Simulation summary

crystal  space group  case  functional  E_vac − E_F [eV]
(110)-oriented Hf2PtCu surface  P4/mmm  7.0 Å thick film  optB88-vdW  4.29